Computed values

We ran HSE06@PBE on Pb6SiO8 (P6_3mc) and found that its calculated widest gap near the Fermi level is 3.234 eV and its calculated gap between filled and empty levels is 3.234 eV.

When Cu replacing Au in purple plague (AuAl2) (Fm-3m) (1 out of 16) is calculated with r²SCAN, the substitution energy is 0.85 eV.

When a sheet of Ge2SbScSe5 (P3m1) (1 layer) is calculated with LDA, the calculated band gap is 0.73 eV.

When Ga substituting for Si (site 3 of 4) in HfTiSi4 (Amm2) (25% Ga) is calculated with PBEsol (remark: doubtful), the lattice constant c is 13.92 Å.

When an ultrathin sheet of 1T-platinum diselenide (P-3m1) (number of layers: 5) is calculated with PBE+D3(BJ), the cleavage energy is 0.75 J/m2.

When ordered Sn0.5Si0.5SSe (P1) is calculated with PBE0@PBE, the calculated band gap is 3.33 eV.

When S replacing Cl in a sheet of ordered VCl1.5Br1.5 (dopant: S, 16.7%) is calculated with PBE, the net spin moment of the cell is 7 μB and the largest spin moment on one atom is 1.720 μB.

We ran PBEsol on a neutral Al monovacancy in Rh-Co-Ni-Al compound Rh2CoNiAl4 (P4/mmm) (32-site supercell, all Δμ = 0 relative to the elemental phases) and found that its defect formation energy is 2.57 eV.

We ran PBEsol on Fe replacing Co in cobalt copper silicide CoCuSi4 (R-3m) (1 out of 4) and found that its substitution energy is 0.07 eV.

When P replacing C (site 2 of 4) in NbSi2C3 (R3) (1 out of 12) is calculated with PBE, the lattice constant a is 5.559 Å, the lattice constant c is 16.37 Å, the mean distance from the doped site to its 4 nearest neighbours is 2.317 Å and the change in volume per atom is 4.146 %.

When a (010)-oriented surface of ordered W0.6Mo0.4 (Fmmm) (4.5 Å thin film) is calculated with PBEsol, the work function is 4.63 eV.

We ran r²SCAN on Ga replacing Si (8-fold site) in Pt3PdGe2Si2 (Pm) (1 out of 8) and found that its density of states within about 0.4 eV of the Fermi level is 0.241 states/eV per atom.

We ran MACE-MPA-0 (machine-learned potential) on an ultrathin sheet of TaPtS3Se (Pm) (1-layer) (remark: doubtful: it includes the strain energy of another functional's geometry) and found that its energy of formation is -0.61 eV/atom.

We ran PBEsol on SnSi2Ge3 (P3m1) and found that its lattice constant a is 4.055 Å and its lattice constant c is 9.966 Å.

We ran PBE+D3(BJ) on ordered Al0.4In0.4Ga0.2As (Pm) and found that its calculated band gap is 0.44 eV.

We ran PET-OMAD-S (machine-learned potential) on a (001)-oriented surface of indium scandium oxide InScO3 (C2/m) (19.7 Å thin film) and found that its surface energy is 0.82 J/m2.

We ran PBE on ordered TiSn0.5Si0.5O4 (I-4m2) (remark: doubtful) and found that its mean electron mass is 1.22 m_e.

We ran PBEsol on a neutral Ti monovacancy in ordered Hf0.5Ti0.5O2 (Pc) (24-atom supercell) and found that its net spin moment of the cell is 4 μB and its largest spin moment on one atom is 0.680 μB.

When Ca substituting for Y in CsY2CAs (P4mm) (under +1% of biaxial strain in the (001) plane (on the ordered crystal's own axes), 12.5% Ca) is calculated with PBE (remark: doubtful), the net spin moment of the cell is 0.109 μB and the largest spin moment on one atom is 0.012 μB.

When a (001)-oriented surface of lautite (CuAsS) (5.4 Å thin film) is calculated with LDA, the density of states within about 0.2 eV of the Fermi level is 0.258 states/eV per atom.

We ran PET-OMat-S (machine-learned potential) on ordered Hf0.5Zr0.5N (P4/mmm) and found that its bulk modulus is 247 GPa.

We ran LDA on Ti replacing vanadium in hexagonal vanadium diboride (1 out of 8) and found that its density of states within about 0.4 eV of the Fermi level is 0.401 states/eV per atom.

We ran HSE06 on Zn4Hg4S4TeSe3 (P3m1) (remark: doubtful: it includes the strain energy of another functional's geometry) and found that its energy of mixing from ZnHgSSe and ZnHgSTe in the P3m1 structure is 1.400 meV/atom.

When Hg2SeTe (R3m) is calculated with PBE, the volume is 33.8 Å³/atom.